Computed values

## TaSTe (F-43m)
HSE06 results
calculated bandgap energy: 0.00 eV

## Cs₄Co₂O₅ (C2/c)
PBE+U results
largest atomic spin magnetic moment: 2.880 μ_B